WSeTe, W_Se (q = 0) in a sheet, 36-atom cell, from the pure elements | MACE-MPA-0 (machine-learned potential) | E_form: 4.29 eV
A15 trivanadium silicide, Vac_V (q = 0), 32-atom cell, Si-rich | DFT (PBEsol) | E_form: 1.69 eV
Ba2ZnGe2O7 [P-421m], neutral Ge interstitial, 24-atom cell, from the pure elements | DFT (r2SCAN) | E_form: 3.49 eV
trigonal NbVC [P3m1, no. 156], Vac_Nb (q = 0), 27-atom cell, from the pure elements | DFT (r2SCAN) | E_form: 4.36 eV
monoclinic La2Pt3AuSi4 [C2, no. 5], N_i (q = 0), 30-atom cell, from the pure elements | DFT (r2SCAN) (remark: doubtful: it includes the strain energy of another functional's geometry) | E_form: 0.33 eV
tetragonal BiFeO2S [P4mm, no. 99], Bi_Fe (q = 0), 30-atom cell, from the pure elements | DFT (r2SCAN) (remark: doubtful: it includes the strain energy of another functional's geometry) | E_form: 2.16 eV
monoclinic HfWO4 [P21, no. 4], V_O (q = 0) (site 3 of 4), 24-atom cell, from the pure elements | DFT-LDA (remark: doubtful: it includes the strain energy of another functional's geometry) | E_form: 5.94 eV
Cd3HgTe4 [Pm], neutral Hg-on-Cd antisite (site 2 of 3), 32-atom cell, from the pure elements | PET-OMat-S+D3(BJ) (machine-learned potential) | E_form: 0.55 eV
tetragonal HfSnGe2O8 [I-4, no. 82], V_O (q = 0) (2-fold site), 24-atom cell, from the pure elements | revPBE | E_form: 3.33 eV
tetragonal CSi3 [P-4m2, no. 115], V_Si (q = 0) (next to 2 C), 32-atom cell, Si-rich | PBE+D3 (remark: doubtful: it includes the strain energy of another functional's geometry) | E_form: 0.77 eV
hollandite KIr4O8 [I4/m, no. 87], B_i (q = 0), 26-atom cell, from the pure elements | PW91 (remark: doubtful: it includes the strain energy of another functional's geometry) | E_form: 0.03 eV
WMoS2Te2 [P-6m2], neutral W vacancy, 24-atom cell, from the pure elements | rev-vdW-DF2 | E_form: 5.33 eV
trigonal V2S3Te [P3m1, no. 156], S_Te (q = 0), 24-atom cell, from the pure elements | PET-OMat-S (machine-learned potential) (remark: doubtful: it includes the strain energy of another functional's geometry) | E_form: -1.43 eV
Sn2GeSiO8 [C2], neutral Si-on-Sn antisite, 24-atom cell, from the pure elements | DFT (r2SCAN) (remark: doubtful) | E_form: -4.55 eV
trigonal W3MoS2Se6 [P3m1, no. 156], Mo_W (q = 0) (site 3 of 3), 36-atom cell, from the pure elements | PET-OMAD-S+D3(BJ) (machine-learned potential) | E_form: -0.31 eV
cubic PbZr3O4F6 [Fm-3m, no. 225], O_i (q = 0), 28-atom cell, from the pure elements | DFT (PBE) (remark: doubtful: it includes the strain energy of another functional's geometry) | E_form: 2.88 eV
tetragonal tungsten trioxide [P4/nmm, no. 129], V_O (q = 0) (next to 2 W), under -1% of biaxial strain in the (001) plane, 32-atom cell, O-rich | DFT (PBEsol) | E_form: 3.87 eV
trigonal Si5C3Ge2 [P3m1, no. 156], V_C (q = 0) (site 2 of 3), 30-atom cell, from the pure elements | DFT (PBE) | E_form: -1.63 eV
SrMn2P2 [P-3m1], neutral P vacancy, 30-atom cell, from the pure elements | PET-OMat-S (machine-learned potential) | E_form: 3.90 eV
Ge4Si3 [R3m], neutral Ge vacancy (site 6 of 8), 42-atom cell, Ge-rich | DFT (PBEsol) (remark: doubtful) | E_form: 2.28 eV
MgSe2O5 [Pbcn], neutral O vacancy (site 2 of 3), 32-atom cell, from the pure elements | DFT (PBEsol) | E_form: 2.67 eV
orthorhombic TiNb2MoSi8 [C222, no. 21], V_Nb (q = 0), 24-atom cell, from the pure elements | AM05 (remark: doubtful: it includes the strain energy of another functional's geometry) | E_form: 3.45 eV
tetragonal Zn4GeSiO8 [I-4, no. 82], V_O (q = 0) (next to 1 Si), 42-atom cell, from the pure elements | SevenNet-0 (machine-learned potential) | E_form: 5.35 eV
hexagonal LiC6 [P6/mmm, no. 191], V_Li (q = 0), 42-atom cell, Li-rich | DFT (PBE) (remark: doubtful: it includes the strain energy of another functional's geometry) | E_form: 0.03 eV